Calculated properties

CrB-type nickel monoboride was studied in r2SCAN+rVV10+SOC, where its density of electronic states g(E) within roughly 0.2 eV on either side of the Fermi level equals 0.264 states/eV per atom and its Fermi-surface average of v_F equals 5.055 10⁵ m/s.
TaW2 (space group No. 227) (at the lattice parameters of TaV2) was studied in DFT (LDA), where its density of electronic states g(E) within roughly 0.2 eV on either side of the Fermi level equals 0.954 states/eV per atom.
Within vdW-DF-cx, LaCu2B2C (space group I4/mmm) is found to have a density of electronic states g(E) within roughly 0.2 eV on either side of the Fermi level of 0.404 states/eV per atom.
ScCdAg2 (space group P4mm) was studied in DFT (LDA), where its density of electronic states g(E) within roughly 0.2 eV on either side of the Fermi level equals 0.661 states/eV per atom and its Fermi-surface average of v_F equals 4.005 10⁵ m/s.